Simulation summary

KPb2ScCl8 (space group P2/m) by r²SCAN shifted to the HSE06 gap with spin–orbit coupling => direct optical absorption onset E_onset at 1 μm⁻¹ 4.19 eV, theoretical absorption onset energy minus bandgap 0.23 eV, direct optical absorption onset E_onset at 10 μm⁻¹ 4.40 eV, α at 589 nm (direct transitions only) 0.00 per μm, maximum theoretical PV efficiency for a 0.5-micrometer-thick absorber (direct absorption only) 0.0 %
TlPuVCl6 (space group P-31c) by r²SCAN+U+rVV10 shifted to the HSE06 gap => direct optical absorption onset E_onset at 1 μm⁻¹ 2.80 eV, theoretical absorption onset energy minus bandgap 0.05 eV, direct optical absorption onset E_onset at 10 μm⁻¹ 2.95 eV, α at 589 nm (direct transitions only) 0.00 per μm, maximum theoretical PV efficiency for a 0.5-micrometer-thick absorber (direct absorption only) 5.1 %